Simulation summary

r2SCAN meta-GGA run on AgSn4Sr2Zn3 in P-4m2, tetragonal finished: universal anisotropy index = 0.62